Simulation summary

According to r2SCAN, Y2Ni2Sn (P4/mbm) has a reflectance at a wavelength of 450 nm of 54 %, a reflectance at a wavelength of 550 nm of 51 %, a reflectance at a wavelength of 633 nm of 57 % and a reflectance at a wavelength of 650 nm of 58 %.
At the r2SCAN level, Ba2 Cu1 Ga4 Ge3 (#115) shows a reflectance at a wavelength of 450 nm of 56 %, a reflectance at a wavelength of 550 nm of 54 %, a reflectance at a wavelength of 633 nm of 57 % and a reflectance at a wavelength of 650 nm of 58 %.
At the r2SCAN level, CaAu2Sn3 (C2/m) shows a reflectance at a wavelength of 450 nm of 60 %, a reflectance at a wavelength of 550 nm of 64 %, a reflectance at a wavelength of 633 nm of 62 % and a reflectance at a wavelength of 650 nm of 62 %.
At the r2SCAN level, Sc1 Ti2 V1 (#123) shows a reflectance at a wavelength of 450 nm of 50 %, a reflectance at a wavelength of 550 nm of 49 %, a reflectance at a wavelength of 633 nm of 49 % and a reflectance at a wavelength of 650 nm of 49 %.
According to r2SCAN, Sc5AsP4 (I4/m) has a reflectance at a wavelength of 450 nm of 40 %, a reflectance at a wavelength of 550 nm of 41 %, a reflectance at a wavelength of 633 nm of 42 % and a reflectance at a wavelength of 650 nm of 42 %.
According to r2SCAN, Cu2 Rh1 Sc4 Zn1 (#166) has a reflectance at a wavelength of 450 nm of 36 %, a reflectance at a wavelength of 550 nm of 42 %, a reflectance at a wavelength of 633 nm of 46 % and a reflectance at a wavelength of 650 nm of 47 %.
At the r2SCAN level, Mg3Pt2 (Immm) shows a reflectance at a wavelength of 450 nm of 49 %, a reflectance at a wavelength of 550 nm of 45 %, a reflectance at a wavelength of 633 nm of 50 % and a reflectance at a wavelength of 650 nm of 52 %.
At the r2SCAN level, Al5 Cu5 Sc2 (#47) shows a reflectance at a wavelength of 450 nm of 52 %, a reflectance at a wavelength of 550 nm of 52 %, a reflectance at a wavelength of 633 nm of 53 % and a reflectance at a wavelength of 650 nm of 53 %.
According to r2SCAN+rVV10, Bi1 In2 Sn2 (#139) has a reflectance at a wavelength of 450 nm of 83 %, a reflectance at a wavelength of 550 nm of 83 %, a reflectance at a wavelength of 633 nm of 80 % and a reflectance at a wavelength of 650 nm of 79 %.
At the r2SCAN level, La2 N1 Ni1 Sn1 (#11) shows a reflectance at a wavelength of 450 nm of 37 %, a reflectance at a wavelength of 550 nm of 38 %, a reflectance at a wavelength of 633 nm of 42 % and a reflectance at a wavelength of 650 nm of 43 %.
At the r2SCAN level, Cu2 Ga1 Ti1 (#216) shows a reflectance at a wavelength of 450 nm of 35 %, a reflectance at a wavelength of 550 nm of 41 %, a reflectance at a wavelength of 633 nm of 40 % and a reflectance at a wavelength of 650 nm of 41 %.
At the r2SCAN level, Pd8In2P (P4/mmm) shows a reflectance at a wavelength of 450 nm of 57 %, a reflectance at a wavelength of 550 nm of 64 %, a reflectance at a wavelength of 633 nm of 66 % and a reflectance at a wavelength of 650 nm of 67 %.
At the r2SCAN+rVV10 level, Sr2ZnSnN (P21/m) shows a reflectance at a wavelength of 450 nm of 35 %, a reflectance at a wavelength of 550 nm of 41 %, a reflectance at a wavelength of 633 nm of 40 % and a reflectance at a wavelength of 650 nm of 40 %.
According to r2SCAN, Au3 Ba2 Bi1 (#69) has a reflectance at a wavelength of 450 nm of 39 %, a reflectance at a wavelength of 550 nm of 39 %, a reflectance at a wavelength of 633 nm of 46 % and a reflectance at a wavelength of 650 nm of 49 %.
At the r2SCAN level, Ge4 La1 Rh4 Y1 (#123) shows a reflectance at a wavelength of 450 nm of 46 %, a reflectance at a wavelength of 550 nm of 45 %, a reflectance at a wavelength of 633 nm of 51 % and a reflectance at a wavelength of 650 nm of 51 %.
According to r2SCAN, Mg4NiRh3 (R-3m) has a reflectance at a wavelength of 450 nm of 56 %, a reflectance at a wavelength of 550 nm of 60 %, a reflectance at a wavelength of 633 nm of 61 % and a reflectance at a wavelength of 650 nm of 62 %.